{"formula": "Mo", "sg": "Im-3m", "case": "F-N pair (F off-centre on a vacant Mo site and interstitial N), 108-site supercell, 2.51 Å apart, sharing no host neighbours, F beside 5 Mo, N beside 5 Mo", "xc": "DFT (r2SCAN)", "minimum N-Mo distance [Å]": 2.02}